Within HSE06 on r²SCAN geometries, a Zn atom (bonded to 4 O; 2.88 Å from the defect) at interstitial H (charge -1; as a hydroxyl; nearest metals Zn at 2.4 Å, Zn at 2.5 Å, Zn at 2.7 Å, Zn at 2.8 Å and In at 2.8 Å) in amorphous indium-zinc oxide (1:5 In:Zn) (remark: such values missed their lab check; a learned potential made the glass; it may ionize in a larger cell; metals trap two of the electrons, and in HSE06 such forms are almost never as stable as charge +1; includes a lasting rearrangement of the glass) is found to have a nuclear quadrupole coupling constant C_Q of ⁶⁷Zn of 18.3 MHz.